First-principles data

| Compound | Symmetry | Case | Method | Remark | Result | experiment |
|---|---|---|---|---|---|---|
| PbHg2ZnTe4 | Pmm2 | - | PBEsol+D3 | - | harmonic average of the effective mass of holes over crystal directions 0.648 m_e | - |
| trigonal ordered Zn₀.₅Hg₀.₅Te | P3m1, no. 156 | - | DFT-PBEsol | doubtful | c-axis κ_lat at room temperature 1.736 W/m·K | - |
| tetragonal Ti₂CuAs₄ | P-4m2, no. 115 | - | MACE-MPA-0 (machine-learned potential) | - | V/N 16.8 Å³ per atom | - |
| Ag2InAlTe2Se2 | P1 | - | r²SCAN50 | - | calculated smallest direct gap 3.955 eV | - |
| KTlS2 | P-6m2 | - | DFT-PBEsol | - | Debye characteristic temperature from elastic data 152.4 K | - |
| tetragonal VAu₃ | P4/mmm, no. 123 | - | mBEEF | not the ground state; doubtful | enthalpy of formation -0.08 eV per atom | - |
| orthorhombic Al₄CSO₃ | Cmc2₁, no. 36 | - | DFT (LDA) | - | V/N 13.3 Å³ per atom | - |
| post-perovskite calcium metastannate | - | +2% axial strain along [100] at fixed cross-section | r²SCAN0 | - | calculated smallest direct gap 5.227 eV | - |
| tetragonal SrRuIrGa₂ | I-4m2, no. 119 | - | PBEsol+DMFT | - | maximum long-time d-shell magnetic moment in the paramagnetic phase 0.215 μB; max. instantaneous d moment 1.475 μB; mass enhancement m*/m 1.168 | - |
| trigonal BaRhSiO₆ | P312, no. 149 | - | MN15-L | - | net spin moment 0.31 μB/atom | - |
| VMo2 | I4/mmm | - | BEEF-vdW | - | density of states N(E) averaged over approximately E_F ± 0.2 eV 0.557 states/eV per atom; average v_F 6.470 10⁵ m/s | - |
| MnSe2 | P63/mmc | on the lattice of VSe2 | BEEF-vdW | - | net spin moment 0.81 μB/atom | MnSe2 (P-3m1): saturation moment per atom 1.3 μB (monolayer, film, approximate, MBE-grown on GaSe-seeded GaAs) |
| GaAl5N5P | P3m1 | +2% biaxial strain in the (0001) plane | DFT-HSE06 | - | density of states N(E) averaged over approximately E_F ± 0.4 eV 0.024 states/eV per atom | - |
| orthorhombic BaSrHgP₂ | Cmc2₁, no. 36 | - | DFT-r2SCAN | - | V/N 28.6 Å³ per atom | - |
| CrB-type yttrium monosilicide | - | uniaxial strain ∥ [010]: -1.5% | CHGNet 0.3.0 (machine-learned potential) | without LO-TO splitting | ω_max(Γ) 243 1/cm | - |
| Al3AsSb2 | Imm2 | at 4.5 GPa | PET-OMat-S (machine-learned potential) | - | V/N 25.9 Å³ per atom | - |
| orthorhombic Al₂NP | Pmn2₁, no. 31 | - | DFT-PBEsol | - | V/N 14.6 Å³ per atom | - |
| tetragonal W₂IrRu | P4/mmm, no. 123 | - | optB88-vdW | - | enthalpy of formation -0.12 eV per atom | - |
| RbTe | Pbam | - | DFT (LDA) | - | V/N 35.3 Å³ per atom | - |
| Cd2SnSSe2 | P3m1 | - | DFT-r2SCAN | - | electron effective mass m* 0.67 m_e | - |
| Cs2TiSe3 | Cmcm | - | TASK | doubtful | electron effective mass m* 1.06 m_e | - |
| monoclinic NiC₂N₂SeS | Cm, no. 8 | uniaxial strain ∥ [010]: -1.5% | DFT (LDA) | - | net spin moment 0.29 μB/atom | - |
| rhombohedral HfTi₂Se₆ | R-3, no. 148 | - | r²SCAN+D3(BJ) | without LO-TO splitting | ω_max(Γ) 280 1/cm | - |
| rhombohedral Zr₂Ti₃Ir | R-3m, no. 166 | - | DFT-PBEsol | - | density of states N(E) averaged over approximately E_F ± 0.2 eV 1.080 states/eV per atom; isotropic shear modulus μ (Hill approximation) 57.53 GPa; isotropic Young's modulus in the Voigt–Reuss–Hill (VRH) scheme 152.7 GPa; elastic stiffness c11 218.2 GPa; elastic stiffness c12 90.38 GPa; elastic stiffness c13 114.7 GPa | - |